Simulation summary

## the reaction CH3CO* → CH3* + CO* on Ir(211)
r2SCAN+rVV10//rev-vdW-DF2 results
remark: not checked against measurements
surface reaction energy ΔE, each adsorbate in its own cell: -0.97 eV

## the gas-phase reaction SiBr3N(CH3)2 → SiBr2N(CH3)2 + Br
optB88-vdW//PBE0-D3(BJ) results
remark: not checked against measurements
ΔHr(T = 298 K): 350.0 kJ/mol

## substitutional F at a top-layer Al site of the Al/Rh-terminated RhAl(110) surface, F displaced from the lattice site after relaxation
rev-vdW-DF2 results
remark: this method missed its lab check on pure metals; metastable, as the impurity lies over 1 eV lower away from the site
substitution energy ΔE_sub (F source: HF gas minus 0.5 H2, Al sink: solid Al): 2.82 eV
solute segregation energy (zero at the corresponding site 4.3 Å deep, negative where this site is more stable): -2.13 eV

## wurtzite Al0.83Sc0.17N with Y on 2.08% of the cation sites, stress-free, one quasi-random Al39Sc8YN48 cell
DFT (r2SCAN) results
remark: not checked against measurements
lattice constant a: 3.196 Å
c-axis lattice parameter: 5.032 Å